| formula | space group | functional | width of the energy range where the principal components of Re ε differ in sign [eV] | mean ε2 over 800–2500 nm (interband only, no Drude term) |
|---|---|---|---|---|
| Ca4RhIn | C2/c | r²SCAN | 0.00 | 39 |
| orthorhombic Co₅Si | Cmmm | r²SCAN | 0.00 | 35 |
| monoclinic TaZrS₄ | P2/m | r2SCAN+rVV10 | 0.82 | 1.5 |
| La3Cu4As4O2 | I4/mmm | r²SCAN | 0.14 | 10 |
| Y2Mg3Cu2 | C2/m | r²SCAN | 0.00 | 42 |
| tetragonal Pd₅HfSc₄ | P4/mmm | r²SCAN | 0.00 | 12 |
| tetragonal IrRh₂Ni | P4mm | r²SCAN | 0.00 | 91 |
| tetragonal Rh₂FeCr | I-4m2 | r²SCAN | 0.00 | 52 |
| rhombohedral Au₂Pd₁₅La₂ | R-3m | r²SCAN | 0.00 | 42 |
| tetragonal Al₃AgLa₂Ge₄ | P-4m2 | r²SCAN | 0.14 | 34 |
| orthorhombic Bi₅Y | Cmmm | r2SCAN+rVV10 | 0.00 | 55 |
| hexagonal Al₄Ni₂Sc₃ | P-6 | r²SCAN | 0.44 | 33 |
| trigonal ZnCuIr | P3m1 | r²SCAN | 0.00 | 26 |
| trigonal Al₂Pd₄Sc₃ | P-3m1 | r²SCAN | 0.00 | 48 |
| tetragonal Sn₂CuPt₉ | P4/mmm | r²SCAN | 0.00 | 37 |
| monoclinic Sb₂As | C2/m | r2SCAN+rVV10 | 0.00 | 55 |